formula	symmetry	theory	remark	total magnetic moment per atom [μB/atom]
LiKB₂O₃F₂	R32, no. 155	HSE06 hybrid DFT	-	0.00
BaHgGa	P63/mmc	r²SCAN+rVV10	-	0.22
LiCoGe	Pnma	r2SCAN meta-GGA	-	0.00
MgSrP₂Se₆	P2₁, no. 4	r²SCAN+rVV10	-	0.00
MnKH₃	P6₃/mmc, no. 194	r²SCAN+rVV10	-	0.00
TaYKRbO₅	P4/nmm, no. 129	r2SCAN meta-GGA	-	0.00
TiUBaO₆	P4/nmm, no. 129	r²SCAN+U	-	0.00
In₇Au₆La₅	Amm2, no. 38	r2SCAN meta-GGA	-	0.00
Cs₄OI₂	I4/mmm, no. 139	DFT (PBE)	-	0.00
Sn₉Au₆Mg₅	R3m, no. 160	r2SCAN meta-GGA	-	0.00
Mo₆CaSe₂S₆	R3̄, no. 148	r2SCAN meta-GGA	the magnetic order is undecided	0.10
Li₂CO₃ (lithium carbonate)	P6₃/mcm, no. 193	r2SCAN meta-GGA	-	0.00
Sc3Ni2Si2	C2/m	DFT (PBE)	-	0.00
PbTl₄Te₃	I4/mcm, no. 140	DFT (PBE)	-	0.00
ScCuBaSe₃	Cmcm, no. 63	r2SCAN meta-GGA	-	0.00
Ta6Fe2Ni	I4/mcm	r2SCAN meta-GGA	-	0.00
Al₂MnTe₄	I4̄2m, no. 121	r²SCANh	-	0.00
TiTl₂O₂F₂	I4/mmm, no. 139	HSE06 hybrid DFT	-	0.00
KAl2F7	P4/mmm	r2SCAN meta-GGA	-	0.00
K2MnI6	P21/c	r²SCAN+U+rVV10	-	0.33
FeTlF₄	P6̄2m, no. 189	r²SCAN+U+rVV10	-	0.00
Ir₃FeSc₂	P3̄m1, no. 164	DFT (PBE)	-	0.72
Mo₂NbCsS₃	P2₁/m, no. 11	r²SCAN+rVV10	-	0.00
Ra2TiO4	C2/m	r2SCAN meta-GGA	-	0.00